compound & space group & method & atomic volume [Å3/atom] \\
\hline
WB6 & P63/mmc & GGA-PBE & 7.8 \\
Mg4P2Te & R-3m, #166 & r2SCAN+rVV10 & 21.2 \\